DFT results

amorphous In-Ga-Zn oxide (In:Ga:Zn = 1:1:2), O vacancy holding one H (charge 0; as H on metal; the missing O was bonded to 3 In and 1 Zn; nearest metals Zn at 1.9 Å, In at 2.2 Å, In at 2.8 Å, In at 3.4 Å and Zn at 3.8 Å) by HSE06 on r²SCAN geometries (remark: not checked against measurements; a learned potential made the glass; this form is never the stable one in HSE06) => overall ESR hyperfine broadening from In, Ga and H nuclei (standard deviation σ) 414.7 mT, second-moment width √M2 of the full In, Ga and H ESR hyperfine envelope omitting the nucleus with the largest share of M2 29.6 mT, effective fraction of the ~160-atom cell over which the spin is delocalised (participation ratio) 0.038
amorphous InGaZnO4 of low density (5.24 g/cm³), O vacancy (charge +1; the missing O was bonded to 2 In and 2 Zn; nearest metals In at 1.8 Å, In at 2.1 Å, Zn at 2.2 Å, Zn at 2.3 Å and Ga at 3.4 Å) by HSE06 on r²SCAN geometries (remark: not checked against measurements; a learned potential made the glass; this form is never the stable one in HSE06) => overall ESR hyperfine broadening from In, Ga and H nuclei (standard deviation σ) 350.3 mT, second-moment width √M2 of the full In, Ga and H ESR hyperfine envelope omitting the nucleus with the largest share of M2 20.3 mT, effective fraction of the ~170-atom cell over which the spin is delocalised (participation ratio) 0.038
amorphous Ga-Zn oxide (Ga:Zn = 5:1), interstitial H (charge 0; as H on metal; nearest metals Ga at 2.0 Å, Ga at 2.1 Å, Ga at 2.3 Å, Ga at 2.5 Å and Ga at 3.0 Å) by LAK on r²SCAN geometries (remark: not checked against measurements; a learned potential made the glass; this form is never the stable one in HSE06) => overall ESR hyperfine broadening from In, Ga and H nuclei (standard deviation σ) 21.3 mT, second-moment width √M2 of the full In, Ga and H ESR hyperfine envelope omitting the nucleus with the largest share of M2 7.1 mT, effective fraction of the ~170-atom cell over which the spin is delocalised (participation ratio) 0.024
amorphous In-Ga-Zn oxide (In:Ga:Zn = 1:3:6), O vacancy (charge +1; the missing O was bonded to 2 Ga and 1 Zn; nearest metals Ga at 1.7 Å, Ga at 1.8 Å, Zn at 2.6 Å, Zn at 3.2 Å and Ga at 3.3 Å) by LAK on r²SCAN geometries (remark: not checked against measurements; a learned potential made the glass; this form is never the stable one in HSE06) => overall ESR hyperfine broadening from In, Ga and H nuclei (standard deviation σ) 42.8 mT, second-moment width √M2 of the full In, Ga and H ESR hyperfine envelope omitting the nucleus with the largest share of M2 27.3 mT, effective fraction of the ~150-atom cell over which the spin is delocalised (participation ratio) 0.059
amorphous 2:1:2 indium-gallium-zinc oxide, interstitial H (charge 0; as H on metal; nearest metals Zn at 1.7 Å, Zn at 2.0 Å, In at 3.1 Å, Ga at 3.1 Å and Zn at 3.3 Å) by LAK on r²SCAN geometries (remark: not checked against measurements; a learned potential made the glass; the structure isn't a minimum in HSE06; this form is never the stable one in HSE06) => overall ESR hyperfine broadening from In, Ga and H nuclei (standard deviation σ) 15.0 mT, second-moment width √M2 of the full In, Ga and H ESR hyperfine envelope omitting the nucleus with the largest share of M2 7.7 mT, effective fraction of the ~160-atom cell over which the spin is delocalised (participation ratio) 0.042
amorphous In-Ga mixed oxide with a molar In-to-Ga ratio of 1:1, O vacancy (charge +1; the missing O was bonded to 1 In and 2 Ga; nearest metals Ga at 1.7 Å, In at 1.9 Å, Ga at 2.5 Å, Ga at 3.3 Å and In at 3.4 Å) by HSE06 on r²SCAN geometries (remark: not checked against measurements; a learned potential made the glass; this form is never the stable one in HSE06) => overall ESR hyperfine broadening from In, Ga and H nuclei (standard deviation σ) 226.8 mT, second-moment width √M2 of the full In, Ga and H ESR hyperfine envelope omitting the nucleus with the largest share of M2 32.1 mT, effective fraction of the ~180-atom cell over which the spin is delocalised (participation ratio) 0.040
amorphous Ga-Zn mixed oxide with a molar Ga-to-Zn ratio of 1:2, O vacancy (charge +1; the missing O was bonded to 2 Ga and 2 Zn; nearest metals Ga at 1.7 Å, Zn at 2.4 Å, Zn at 2.7 Å, Ga at 2.9 Å and Zn at 3.3 Å) by HSE06 on r²SCAN geometries (remark: not checked against measurements; a learned potential made the glass; it may ionize in a larger cell; this form is never the stable one in HSE06) => overall ESR hyperfine broadening from In, Ga and H nuclei (standard deviation σ) 151.0 mT, second-moment width √M2 of the full In, Ga and H ESR hyperfine envelope omitting the nucleus with the largest share of M2 1.4 mT, effective fraction of the ~160-atom cell over which the spin is delocalised (participation ratio) 0.021
amorphous In-Ga-Zn oxide (In:Ga:Zn = 2:1:3), O vacancy (charge +1; the missing O was bonded to 1 In, 1 Ga and 2 Zn; nearest metals Ga at 1.8 Å, Zn at 2.2 Å, Zn at 2.3 Å, In at 2.5 Å and Zn at 3.5 Å) by HSE06 on r²SCAN geometries (remark: not checked against measurements; a learned potential made the glass; this form is never the stable one in HSE06) => overall ESR hyperfine broadening from In, Ga and H nuclei (standard deviation σ) 58.4 mT, second-moment width √M2 of the full In, Ga and H ESR hyperfine envelope omitting the nucleus with the largest share of M2 10.6 mT, effective fraction of the ~160-atom cell over which the spin is delocalised (participation ratio) 0.047